Calculated properties

r²SCAN+rVV10 gives BiO$_{4}$N (Aem2) a mean net atomic charge of Bi from Bader analysis of 2.03 e, a mean net atomic charge of N from Bader analysis of 0.90 e and a mean net atomic charge of O from Bader analysis of -0.73 e.
DFT-r2SCAN gives Zn$_{3}$Sc$_{2}$Ge (Pmm2) a mean net atomic charge of Sc from Bader analysis of 1.48 e, a mean net atomic charge of Zn from Bader analysis of -0.61 e and a mean net atomic charge of Ge from Bader analysis of -1.15 e.
DFT-r2SCAN predicts that Ga$_{3}$Rh$_{2}$Sr$_{2}$ (C2/m) has a mean net atomic charge of Sr from Bader analysis of 1.31 e, a mean net atomic charge of Rh from Bader analysis of -1.15 e and a mean net atomic charge of Ga from Bader analysis of -0.11 e.
r²SCAN+U gives Co$_{4}$YbBaO$_{7}$ (Pna2$_{1}$) a mean net atomic charge of Ba from Bader analysis of 1.60 e, a mean net atomic charge of Yb from Bader analysis of 2.15 e, a mean net atomic charge of Co from Bader analysis of 1.36 e and a mean net atomic charge of O from Bader analysis of -1.31 e.
DFT-r2SCAN gives Pt$_{4}$Pd$_{3}$Nb$_{2}$ (C2/m) a mean net atomic charge of Nb from Bader analysis of 1.64 e, a mean net atomic charge of Pd from Bader analysis of -0.26 e and a mean net atomic charge of Pt from Bader analysis of -0.62 e.
DFT-r2SCAN gives Cu$_{3}$Ir$_{2}$ (R-3m) a mean net atomic charge of Ir from Bader analysis of -0.30 e and a mean net atomic charge of Cu from Bader analysis of 0.20 e.
DFT-r2SCAN predicts that cubic CdF$_{2}$ has a mean net atomic charge of Cd from Bader analysis of 1.53 e and a mean net atomic charge of F from Bader analysis of -0.77 e.
DFT-r2SCAN predicts that Sc4TaRh5 (P4/mmm) has a mean net atomic charge of Sc from Bader analysis of 1.57 e, a mean net atomic charge of Ta from Bader analysis of 1.33 e and a mean net atomic charge of Rh from Bader analysis of -1.52 e.
DFT-r2SCAN gives TaRh5In4 (P4/mmm) a mean net atomic charge of Ta from Bader analysis of 1.37 e, a mean net atomic charge of Rh from Bader analysis of -0.80 e and a mean net atomic charge of In from Bader analysis of 0.65 e.
DFT-r2SCAN predicts that Pt$_{6}$Cr$_{2}$B (Fm-3m) has a mean net atomic charge of Cr from Bader analysis of 1.14 e, a mean net atomic charge of Pt from Bader analysis of -0.47 e and a mean net atomic charge of B from Bader analysis of 0.56 e.
DFT-r2SCAN predicts that NiHf$_{2}$ (I4/mcm) has a mean net atomic charge of Hf from Bader analysis of 0.78 e and a mean net atomic charge of Ni from Bader analysis of -1.56 e.
DFT-r2SCAN predicts that SnRh$_{6}$Tc (P4/mmm) has a mean net atomic charge of Tc from Bader analysis of 0.61 e, a mean net atomic charge of Rh from Bader analysis of -0.24 e and a mean net atomic charge of Sn from Bader analysis of 0.86 e.
DFT-r2SCAN gives LaNiRhGe2 (P4/nmm) a mean net atomic charge of La from Bader analysis of 1.56 e, a mean net atomic charge of Ni from Bader analysis of -0.52 e, a mean net atomic charge of Rh from Bader analysis of -0.63 e and a mean net atomic charge of Ge from Bader analysis of -0.21 e.
DFT-r2SCAN gives TaWMoMn (F-43m) a mean net atomic charge of Ta from Bader analysis of 0.84 e, a mean net atomic charge of W from Bader analysis of -0.14 e, a mean net atomic charge of Mo from Bader analysis of -0.38 e and a mean net atomic charge of Mn from Bader analysis of -0.31 e.
r²SCAN+U predicts that Ga$_{2}$CuO$_{4}$ (P4$_{1}$22) has a mean net atomic charge of Cu from Bader analysis of 1.24 e, a mean net atomic charge of Ga from Bader analysis of 1.97 e and a mean net atomic charge of O from Bader analysis of -1.30 e.
DFT-r2SCAN gives Au$_{2}$La$_{6}$CN (P2$_{1}$/c) a mean net atomic charge of La from Bader analysis of 1.36 e, a mean net atomic charge of Au from Bader analysis of -2.14 e, a mean net atomic charge of C from Bader analysis of -2.03 e and a mean net atomic charge of N from Bader analysis of -1.83 e.
DFT-r2SCAN predicts that SrAu3Ga3 (Pmmn) has a mean net atomic charge of Sr from Bader analysis of 1.45 e, a mean net atomic charge of Au from Bader analysis of -0.91 e and a mean net atomic charge of Ga from Bader analysis of 0.43 e.
DFT-r2SCAN predicts that KCrUO6(NO3) (P21/c) has a mean net atomic charge of K from Bader analysis of 0.92 e, a mean net atomic charge of Cr from Bader analysis of 2.22 e, a mean net atomic charge of U from Bader analysis of 3.09 e, a mean net atomic charge of N from Bader analysis of 0.90 e and a mean net atomic charge of O from Bader analysis of -0.79 e.
DFT-r2SCAN predicts that CaNaHCl$_{2}$ (P4/nmm) has a mean net atomic charge of Na from Bader analysis of 0.87 e, a mean net atomic charge of Ca from Bader analysis of 1.56 e, a mean net atomic charge of H from Bader analysis of -0.73 e and a mean net atomic charge of Cl from Bader analysis of -0.86 e.
DFT-r2SCAN gives Y$_{2}$GeNbN$_{5}$ (Cmc2$_{1}$) a mean net atomic charge of Y from Bader analysis of 2.04 e, a mean net atomic charge of Ge from Bader analysis of 2.02 e, a mean net atomic charge of Nb from Bader analysis of 2.40 e and a mean net atomic charge of N from Bader analysis of -1.70 e.
r²SCAN+rVV10 gives β-HgO$_{2}$ a mean net atomic charge of Hg from Bader analysis of 1.08 e and a mean net atomic charge of O from Bader analysis of -0.54 e.
r²SCAN+U gives TiLa$_{2}$BaO$_{5}$ (Immm) a mean net atomic charge of Ba from Bader analysis of 1.26 e, a mean net atomic charge of La from Bader analysis of 1.90 e, a mean net atomic charge of Ti from Bader analysis of 2.03 e and a mean net atomic charge of O from Bader analysis of -1.42 e.
DFT-r2SCAN gives Sr$_{2}$CaB$_{2}$O$_{6}$ (R-3m) a mean net atomic charge of Sr from Bader analysis of 1.64 e, a mean net atomic charge of Ca from Bader analysis of 1.60 e, a mean net atomic charge of B from Bader analysis of 2.40 e and a mean net atomic charge of O from Bader analysis of -1.61 e.
r²SCAN+rVV10 predicts that Bi$_{2}$PdRb$_{2}$ (Cmcm) has a mean net atomic charge of Rb from Bader analysis of 0.73 e, a mean net atomic charge of Pd from Bader analysis of -0.52 e and a mean net atomic charge of Bi from Bader analysis of -0.47 e.
DFT-r2SCAN predicts that TcNaF$_{5}$ (C2/c) has a mean net atomic charge of Na from Bader analysis of 0.92 e, a mean net atomic charge of Tc from Bader analysis of 2.44 e and a mean net atomic charge of F from Bader analysis of -0.67 e.
r²SCAN+rVV10 predicts that RuAg$_{6}$Cl$_{12}$ (R-3) has a mean net atomic charge of Ag from Bader analysis of 0.72 e, a mean net atomic charge of Ru from Bader analysis of 1.40 e and a mean net atomic charge of Cl from Bader analysis of -0.47 e.
DFT-r2SCAN predicts that Bi$_{2}$O$_{2}$S (Pnnm) has a mean net atomic charge of Bi from Bader analysis of 1.81 e, a mean net atomic charge of O from Bader analysis of -1.24 e and a mean net atomic charge of S from Bader analysis of -1.14 e.
DFT-r2SCAN gives Au$_{2}$IrSc$_{3}$ (P4/mmm) a mean net atomic charge of Sc from Bader analysis of 1.65 e, a mean net atomic charge of Ir from Bader analysis of -1.85 e and a mean net atomic charge of Au from Bader analysis of -1.55 e.
DFT-r2SCAN gives CdCa$_{3}$S$_{4}$ (P4/mmm) a mean net atomic charge of Ca from Bader analysis of 1.52 e, a mean net atomic charge of Cd from Bader analysis of 1.01 e and a mean net atomic charge of S from Bader analysis of -1.39 e.
DFT-r2SCAN gives Mg3IrO6 (R-3) a mean net atomic charge of Mg from Bader analysis of 1.77 e, a mean net atomic charge of Ir from Bader analysis of 2.32 e and a mean net atomic charge of O from Bader analysis of -1.27 e.
DFT-r2SCAN gives Os$_{3}$UCe$_{2}$ (R-3m) a mean net atomic charge of Ce from Bader analysis of 1.27 e, a mean net atomic charge of U from Bader analysis of 0.70 e and a mean net atomic charge of Os from Bader analysis of -1.08 e.
DFT-r2SCAN predicts that Ag$_{7}$Pd$_{5}$Ba (Imm2) has a mean net atomic charge of Ba from Bader analysis of 1.33 e, a mean net atomic charge of Pd from Bader analysis of -0.30 e and a mean net atomic charge of Ag from Bader analysis of 0.02 e.